DFT results

According to r2SCAN, the tetragonal LaYAgAl(110) surface in P4mm, tetragonal (7.6 Å thick) has an average nearest-neighbour interatomic distance of 3.082 Å, a slab thickness d between the centres of the outermost atoms of 5.227 Å and a shortest nearest-neighbor distance of 2.924 Å.
According to LDA, C substituting for N (site 4 of 6) in AlB2N3 in Pm (1 in 36) has a calculated maximum bandgap in the neighbourhood of the Fermi energy of 2.586 eV and a calculated highest occupied to lowest unoccupied eigenvalue gap of 0.246 eV.
According to HSEsol, substitutional Sc on the Ge site (Sc(Ge)) in A15 Nb3Ge in Pm-3n, cubic (dopant: Sc, 12.5%) has a density of states within about 0.4 eV of the Fermi energy of 0.750 states/eV per atom.
At the SevenNet-0 (machine-learned potential) level, substitutional Zn on the Ga site (Zn(Ga)) (4-fold site) in orthorhombic Ba2CuGa3Ge4 in C222, orthorhombic (1/9 substitution) shows a substitution energy of -0.02 eV.
According to PET-OMAD-S (machine-learned potential), the (010) surface of Ag2HgGeS3Te in Cm (4.0 Å film) has a specific surface energy of 0.40 J/m^2.
According to r2SCAN, the tetragonal CaY2As2(100) surface in P4/mbm, tetragonal (11.6 Å thick) has a specific surface energy of 1.40 J/m^2.
At the PBEsol level, Mg2Zn4Se5Te in Cm shows an E_f of -0.77 eV/atom.
According to HISS, LT-TiPtGe has a polycrystalline longitudinal sound velocity of 5.313 km/s, a transverse wave speed c_T in a polycrystalline solid of 2.756 km/s and a Debye temperature (elastic) of 355.9 K.